First-principles data

With r2SCAN, we obtain for intermetallic CaIrSn5 (space group P4/mmm, no. 123) a magnitude of the Ir quadrupole coupling constant of 166 MHz and a position of the highest-frequency peak in the iridium NQR spectrum of 83.2 MHz.
With r2SCAN, we obtain for intermetallic Ba2MgGa (space group Cmcm, no. 63) a magnitude of the Mg quadrupole coupling constant of 8.40 MHz, a position of the highest-frequency peak in the magnesium NQR spectrum of 2.37 MHz, an electric field gradient Vzz at Ga of 1.67 ×10²¹ V/m², a ηQ(Ga) of 0.05, a magnitude of the Ga quadrupole coupling constant of 6.89 MHz and a position of the highest-frequency peak in the gallium NQR spectrum of 3.44 MHz.
Calculations on intermetallic BaAuZnSn2 (space group I-4m2, no. 119) with r2SCAN yield a magnitude of the Au quadrupole coupling constant of 125 MHz and a position of the highest-frequency peak in the gold NQR spectrum of 62.4 MHz.
With r2SCAN+rVV10, we obtain for CsHgPo (space group Immm) a magnitude of the Hg quadrupole coupling constant of 495 MHz and a position of the highest-frequency peak in the mercury NQR spectrum of 249 MHz.
Calculations on La2Pt4AuSi3 (lanthanum platinum gold silicide) (space group P-4m2, no. 115) with r2SCAN yield a magnitude of the Au quadrupole coupling constant of 179 MHz and a position of the highest-frequency peak in the gold NQR spectrum of 89.7 MHz.
With r2SCAN, we obtain for intermetallic TiIrZn2 (space group P2_1/m, no. 11) a magnitude of the Ir quadrupole coupling constant of 198 MHz and a position of the highest-frequency peak in the iridium NQR spectrum of 100 MHz.
With r2SCAN, we obtain for MgHgP2O7 (space group P-1, no. 2) a magnitude of the Hg quadrupole coupling constant of 293 MHz and a position of the highest-frequency peak in the mercury NQR spectrum of 153 MHz.
Calculations on LaIr2B2C (space group I4/mmm, no. 139) with r2SCAN yield a magnitude of the Ir quadrupole coupling constant of 717 MHz, a position of the highest-frequency peak in the iridium NQR spectrum of 359 MHz, an electric field gradient Vzz at B of -1.25 ×10²¹ V/m², a magnitude of the B quadrupole coupling constant of 1.23 MHz and a position of the highest-frequency peak in the boron NQR spectrum of 0.614 MHz.
With r2SCAN, we obtain for Sr2IrGa3 (space group P63/mmc) a magnitude of the Ir quadrupole coupling constant of 169 MHz and a position of the highest-frequency peak in the iridium NQR spectrum of 84.6 MHz.
Calculations on Cs3K2OsO6 (cesium potassium osmium oxide) (space group C2/m, no. 12) with r2SCAN yield a magnitude of the Os quadrupole coupling constant of 489 MHz and a position of the highest-frequency peak in the osmium NQR spectrum of 268 MHz.
Calculations on SrAu2Ga2 (space group I4/mmm) with r2SCAN yield a magnitude of the Au quadrupole coupling constant of 45.2 MHz and a position of the highest-frequency peak in the gold NQR spectrum of 22.6 MHz.
With r2SCAN, we obtain for SrIrO3 (strontium iridium oxide) (space group Cmcm, no. 63) a magnitude of the Ir quadrupole coupling constant of 111 MHz and a position of the highest-frequency peak in the iridium NQR spectrum of 59.5 MHz.